DFT results

[r2SCAN+rVV10] Ta4AlS8 in F-43m, No. 216: net magnetization = 0.0 μB/atom
[r²SCAN] Ni2La5B2N5 in I4/mmm, No. 139: net magnetization = 0.0 μB/atom
[r2SCAN+rVV10] Zn2AsBr in I-42d, No. 122: net magnetization = 0.0 μB/atom
[r²SCAN] TlCsCl2 in Fm-3m, No. 225: net magnetization = 0.0 μB/atom
[revTPSS] Al3Ga2CuMo2 in P-4m2, No. 115: net magnetization = 0.0 μB/atom
[r2SCAN+rVV10] indium arsenide in R3m, No. 160: net magnetization = 0.0 μB/atom
[r2SCAN+rVV10] PdRb2As2 in Cmcm, No. 63: net magnetization = 0.0 μB/atom
[HSE06] Be3Zn5Te8 in P-4, No. 81: net magnetization = 0.0 μB/atom
[r²SCAN] Ti3C2O2 in R-3m, No. 166: net magnetization = 0.0 μB/atom
[r²SCAN] CuCo2 in Immm, No. 71: net magnetization = 1.2 μB/atom
[r2SCAN+rVV10] Sc3S4 in C2/m, No. 12: net magnetization = 0.0 μB/atom
[PBEsol] tantalum oxytribromide in P21/m, No. 11: net magnetization = 0.0 μB/atom